Calculated properties

compound; symmetry; theory; E_form [eV/atom]; observed
SnGa2Pd8; Immm; r2SCAN meta-GGA; -0.51; -
Al4Cr; I4/m; r2SCAN meta-GGA; -0.10; Al4Cr (ε): formation enthalpy = -85.9 kJ/mol
NbFeRbSe3; P21/m; r2SCAN meta-GGA; -0.99; -
Nb2Hf2Pb4O13; P1; r2SCAN meta-GGA; -2.59; -
C22H18N2O4; P-1; r2SCAN+rVV10; -0.18; -
Ga12Ir6Ba; R-3m; r2SCAN meta-GGA; -0.53; -
Sn12Ni4Ba; Im-3; r2SCAN meta-GGA; -0.18; -
GaBi3Sb2O11; Pc; r2SCAN meta-GGA; -1.57; -
Ir2Rh3Cr; P21/m; r2SCAN meta-GGA; -0.11; -
Cu9LaCa2; R-3m; r2SCAN meta-GGA; -0.12; -
Mo8V3; C2/m; r2SCAN meta-GGA; -0.11; -
SrPb4Se5; Immm; r2SCAN+rVV10; -1.01; -
Gd6Co2Al; Immm; r2SCAN meta-GGA; -0.14; -
AlPd6Sr2As; R-3m; r2SCAN meta-GGA; -0.70; -
CaPdAs; P-6m2; r2SCAN meta-GGA; -1.06; -
SnCoLa; C2/m; r2SCAN meta-GGA; -0.44; -
PtPd2B; Imm2; r2SCAN meta-GGA; -0.24; -
NiAu6Zn5; Immm; r2SCAN meta-GGA; -0.18; -
Ca3Ni4Al4; I-43m; r2SCAN meta-GGA; -0.42; -
PbBiOsO6; P-31c; r2SCAN meta-GGA; -1.15; -
GaNiNa2O4; P2/m; r2SCAN+U; -1.73; -
Ag3MgSc2; P4/mmm; r2SCAN meta-GGA; -0.25; -
Cu2KSeS; I4mm; r2SCAN meta-GGA; -0.68; -
LuFeC2; Amm2; r2SCAN meta-GGA; -0.26; -